Simulation summary

In experiments on undoped SnSe (orthorhombic, Pnma), the band gap is 0.9 eV. Aluminum at the tin position (AlSn) in alpha-SnSe in Pnma, orthorhombic (1 in 16) was studied in HSE06, where its calculated width of the largest electronic gap close to E_F equals 0.797 eV and its calculated energy gap between occupied and unoccupied states equals 0.000 eV.
Within r2SCAN, Cu substituting for Au in Co2AuS4 in I41/amd (1 in 4) is found to have a substitutional energy of -0.83 eV.
Within PBEsol, Pt2 W1 in Immm, orthorhombic is found to have a formation enthalpy of -0.38 eV per atom.
Within r2SCAN+SOC, a neutral carbon antisite on the nitrogen site (CN) (next to 5 Hf and 1 Zr) in C3 Hf5 N3 Zr1 in Amm2, orthorhombic (24-atom cell) is found to have a DOS near E_F (about ±0.4 eV) of 0.194 states/eV per atom.
Within PBEsol, a neutral scandium antisite on the iridium site (ScIr) in Co1 Ir1 Sc1 Ti1 in F-43m, cubic (32-atom cell, from the pure elements) is found to have a formation energy E_f of 3.15 eV.
A neutral vacancy on the tantalum sublattice (v_Ta) (site 1 of 3) in C8 Nb3 Ta4 V1 in P2/m, monoclinic (32-atom cell) was studied in r2SCAN+D3(BJ), where its DOS near E_F (about ±0.4 eV) equals 0.351 states/eV per atom.
Within PET-OMat-S (machine-learned potential), a neutral vacancy on the silver sublattice (VAg) in Ag1 Pt2 Se4 in P2/m, monoclinic (28-atom cell, from the pure elements) is found to have a formation energy E_f of 0.39 eV.
Within HSE06, Mg1 Mn2 O6 Sn1 in R3, rhombohedral is found to have a calculated width of the largest electronic gap close to E_F of 2.127 eV, a calculated energy gap between occupied and unoccupied states of 2.127 eV and a largest local spin magnetic moment μ_spin of 4.313 μB.
Within rVV10, a neutral H interstitial in I in P2/c (32-atom cell, from the pure elements) is found to have a formation energy E_f of 0.81 eV.
Cadmium at the yttrium position (CdY) in Ba1 F5 Y1 in C2/c, monoclinic (1 in 4) was studied in PBE0, where its calculated width of the largest electronic gap close to E_F equals 5.201 eV, its calculated energy gap between occupied and unoccupied states equals 3.767 eV, its net spin magnetization integrated over the cell equals 1 μB and its largest local spin magnetic moment μ_spin equals 0.498 μB.
Within r2SCAN, a neutral vacancy on the palladium sublattice (VPd) in As1 Ba2 Ga1 Pd6 in R-3m, rhombohedral (30-atom cell, from the pure elements) is found to have a formation energy E_f of 0.97 eV.
Within r2SCAN, Au1 Ba1 In3 in I4mm, tetragonal is found to have a DOS near E_F (about ±0.2 eV) of 0.384 states/eV per atom.
Within HSE06, As2 Ga2 In3 Sb3 in F222, orthorhombic is found to have a calculated energy gap between occupied and unoccupied states of 0.187 eV.
C5 Ge1 Si1 Sn1 in I-4, tetragonal was studied in r2SCAN, where its formation enthalpy equals 0.66 eV per atom.
Within LDA, a neutral arsenic antisite on the phosphorus site (AsP) (site 6 of 6) in As1 Nb3 P3 Ta1 in Cm, monoclinic (32-atom cell) is found to have a DOS near E_F (about ±0.4 eV) of 0.252 states/eV per atom.
Within rev-vdW-DF2, Al2 Cu1 Ru3 in P-3m1, trigonal is found to have a DOS near E_F (about ±0.2 eV) of 1.058 states/eV per atom.
Mg1 Ni1 Sc2 in P4/mmm, tetragonal was studied in PBEsol (remark: without LO-TO splitting), where its top zone-centre optical mode equals 247 cm⁻¹.
Cu substituting for Zn (site 2 of 3) in Ca2Pt3PdZn4 in C222 (1 in 12) was studied in HSE06, where its substitutional energy equals 0.65 eV.
Within HISS+SOC, Rh1 Ru1 Sn1 Zn1 (110) in F-43m, cubic (6.5 Å film) is found to have a DOS near E_F (about ±0.2 eV) of 0.335 states/eV per atom.
Bromine at the sulfur position (BrS) in Ag1 Pt2 S4 in I4_1/amd, tetragonal (1 in 16) was studied in r2SCAN, where its substitutional energy equals 0.36 eV.
Within LAK, Ca1 Co1 H6 Li1 in F-43m, cubic (remark: doubtful: it includes the strain energy of another functional's geometry) is found to have a formation enthalpy of -0.47 eV per atom.
Within r2SCAN, cadmium at the zinc position (CdZn) (4-fold site) in Ca2 Ga1 Ge4 Zn3 in C222, orthorhombic (1 in 9) is found to have a substitutional energy of 0.30 eV.
The (100) surface of Pd7CuAs2 in I4/mmm (5.9 Å film) was studied in PBEsol, where its DOS near E_F (about ±0.2 eV) equals 0.448 states/eV per atom.
Within r2SCAN, Pd substituting for Na in NaAlPb2O6 in R3 (1 in 4) is found to have an a-axis lattice constant of 5.423 Å, a c lattice constant of 14.48 Å, an average distance from the dopant site to its 6 nearest neighbors of 2.262 Å and an atomic volume change ΔΩ/Ω_0 of 0.742 %.
Cd1 Mg1 O2 (010) in Pmmn, orthorhombic (9.0 Å film) was studied in HSEsol, where its CBM depth below vacuum equals 3.13 eV.
S5 Se1 Zn6 in C222, orthorhombic was studied in AM05, where its formation enthalpy equals -0.71 eV per atom.
Al4 As2 In1 Sb3 (010) in Cm, monoclinic (8.5 Å film) was studied in r2SCAN+SOC (remark: doubtful: it includes the strain energy of another functional's geometry), where its surface energy γ equals 0.60 J m-2.
Al2 Ni1 Ti1 in P3m1, trigonal was studied in EAM (force field) (remark: without LO-TO splitting), where its top zone-centre optical mode equals 293 cm⁻¹.
Within HSE06, Al1 Ba1 F1 Si1 in P4/nmm, tetragonal (remark: doubtful: it includes the strain energy of another functional's geometry) is found to have a formation enthalpy of -1.74 eV per atom.
A (10-10) surface slab of As2 Ba3 Bi1 Na3 (about 7 Å thick (on the ordered crystal's own axes)) was studied in HISS, where its calculated minimum direct energy gap equals 0.656 eV.
Within PBEsol+SOC, Cu1 Ga3 Gd1 (100) in I4mm, tetragonal (4.1 Å film) is found to have a net spin moment of 1.40 μB/atom.
Measurements on bulk Te (hexagonal, P3121) find a band gap of 0.33 eV. Within HISS+SOC, the (010) surface of Te in P212121 (8.5 Å film) is found to have a calculated minimum direct energy gap of 0.997 eV.